Calculated properties

According to r2SCAN-D4//ωB97X-D3(BJ), the gas-phase dissociative electron attachment e⁻ + BH3(NHMe2) → BH2(NHMe2) + H⁻ (remark: not checked against measurements) has a reaction threshold energy from thermochemistry at 0 K of 3.42 eV. At the r2SCAN-D4//ωB97X-D3(BJ) level, the gas-phase dissociative electron attachment e⁻ + Rh(EtCp) → Rh + EtCp⁻ (remark: not checked against measurements; a ground state's spin is unsure; an atom's spin-orbit lowering may be too small) shows a reaction threshold energy from thermochemistry at 0 K of 1.47 eV. According to ωB97M-V//ωB97X-D3(BJ), the gas-phase dissociative electron attachment e⁻ + La(iPrCp) → La⁻ + iPrCp (remark: not checked against measurements; a ground state's spin is unsure; spin-contaminated; an atom's spin-orbit lowering may be too small) has a reaction threshold energy from thermochemistry at 0 K of 3.81 eV. At the B2GP-PLYP-D3(BJ)//ωB97X-D3(BJ) level, the gas-phase dissociative electron attachment e⁻ + AlEt → Al + C2H5⁻ (remark: not checked against measurements) shows a reaction threshold energy from thermochemistry at 0 K of 3.04 eV. At the CCSD(T)//ωB97X-D3(BJ) level, Al⁻ formation from gaseous Al(OH) by electron attachment with loss of neutral OH (remark: not checked against measurements) shows a reaction threshold energy from thermochemistry at 0 K of 5.19 eV. At the ωB97M-V//ωB97X-D3(BJ) level, dissociative ionization of gaseous Rh(OH)₂ to Rh(OH)⁺ + OH + 2e⁻ by electron impact (remark: not checked against measurements; a ground state's spin is unsure) shows a reaction threshold energy from thermochemistry at 0 K of 11.64 eV. According to PBE0-D3(BJ)//ωB97X-D3(BJ), the gas-phase dissociative ionization e⁻ + Si(O)HMe → Si(O)Me + H⁺ + 2 e⁻ (remark: not checked against measurements) has a reaction threshold energy from thermochemistry at 0 K of 17.04 eV. At the B2GP-PLYP-D3(BJ)//ωB97X-D3(BJ) level, the loss of F⁻ from CHF₂CH₂ on gas-phase electron attachment to leave neutral C₂H₃F (parent molecule: 2,2-difluoroethyl radical) (remark: not checked against measurements) shows a reaction threshold energy from thermochemistry at 0 K of -1.11 eV. According to r2SCAN-D4//ωB97X-D3(BJ), the gas-phase DEA channel Ca(allyl) + e⁻ → allyl⁻ + Ca (remark: not checked against measurements) has a reaction threshold energy from thermochemistry at 0 K of 1.48 eV. At the ωB97M-V//ωB97X-D3(BJ) level, the gas-phase dissociative electron attachment e⁻ + SiH2(NSi2H6) → SiH(NSi2H6) + H⁻ (remark: not checked against measurements) shows a reaction threshold energy from thermochemistry at 0 K of 1.43 eV. At the PBE0-D3(BJ)//ωB97X-D3(BJ) level, the gas-phase ion-pair formation e⁻ + CoCl2(NHMe2) → CoCl(NHMe2)⁺ + Cl⁻ + e⁻ (remark: not checked against measurements) shows a reaction threshold energy from thermochemistry at 0 K of 7.27 eV. At the PBE0-D3(BJ)//ωB97X-D3(BJ) level, electron-attachment-induced CO loss from gas-phase AlH₃(CO) giving AlH₃⁻ (remark: not checked against measurements) shows a reaction threshold energy from thermochemistry at 0 K of 0.03 eV. At the ωB97M-V//ωB97X-D3(BJ) level, dissociative electron capture by gaseous MoCl₂(CO)₃ to give MoCl(CO)₃⁻ and atomic chlorine (remark: not checked against measurements; a ground state's spin is unsure) shows a reaction threshold energy from thermochemistry at 0 K of -0.14 eV. According to ωB97M-V//ωB97X-D3(BJ), the gas-phase dissociative electron attachment e⁻ + ZnCl(OtBu) → Zn(OtBu) + Cl⁻ (remark: not checked against measurements) has a reaction threshold energy from thermochemistry at 0 K of 0.94 eV. According to r2SCAN-D4//ωB97X-D3(BJ), the gas-phase dissociative electron attachment e⁻ + MeN=CH2 → CH2NCH2⁻ + H (parent molecule: N-methylmethanimine) (remark: not checked against measurements) has a reaction threshold energy from thermochemistry at 0 K of 2.94 eV. According to r2SCAN-D4//ωB97X-D3(BJ), the gas-phase dissociative electron attachment e⁻ + SCl → S⁻ + Cl (remark: not checked against measurements) has a reaction threshold energy from thermochemistry at 0 K of 0.95 eV. At the r2SCAN-D4//ωB97X-D3(BJ) level, the loss of O⁻ from CF₃OO on gas-phase electron attachment to leave neutral CF₃O (parent molecule: trifluoromethylperoxyl radical) (remark: not checked against measurements) shows a reaction threshold energy from thermochemistry at 0 K of 1.19 eV. According to B2GP-PLYP-D3(BJ)//ωB97X-D3(BJ), the gas-phase dissociative ionization e⁻ + SiCpCl2 → SiCpCl⁺ + Cl + 2 e⁻ (remark: not checked against measurements) has a reaction threshold energy from thermochemistry at 0 K of 10.64 eV. According to B2GP-PLYP-D3(BJ)//ωB97X-D3(BJ), the gas-phase dissociative ionization e⁻ + Hf(NMe2)(OH)3 → Hf(NMe2)(OH)2 + OH⁺ + 2 e⁻ (remark: not checked against measurements) has a reaction threshold energy from thermochemistry at 0 K of 18.58 eV. At the CCSD(T)//ωB97X-D3(BJ) level, the gas-phase dissociative ionization e⁻ + Si(allyl)H3 → Si(allyl)H2 + H⁺ + 2 e⁻ (remark: not checked against measurements) shows a reaction threshold energy from thermochemistry at 0 K of 17.63 eV. According to PBE0-D3(BJ)//ωB97X-D3(BJ), the gas-phase EI fragmentation pathway AsOBr₃ + e⁻ → AsOBr₂ + Br⁺ + 2e⁻ (remark: not checked against measurements) has a reaction threshold energy from thermochemistry at 0 K of 13.94 eV. According to ωB97M-V//ωB97X-D3(BJ), dissociative ionization of gaseous CF₃CHF to CF₃⁺ + CHF + 2e⁻ by electron impact (parent molecule: 1,2,2,2-tetrafluoroethyl radical) (remark: not checked against measurements) has a reaction threshold energy from thermochemistry at 0 K of 12.79 eV. According to CCSD(T)//ωB97X-D3(BJ), the gas-phase dissociative electron attachment e⁻ + tBuCOOH → (CH3)3CCO + OH⁻ (parent molecule: pivalic acid) (remark: not checked against measurements) has a reaction threshold energy from thermochemistry at 0 K of 2.81 eV. According to ωB97M-V//ωB97X-D3(BJ), dissociative ionization of gaseous SiOF(OH) to SiOF⁺ + OH + 2e⁻ by electron impact (remark: not checked against measurements) has a reaction threshold energy from thermochemistry at 0 K of 15.38 eV.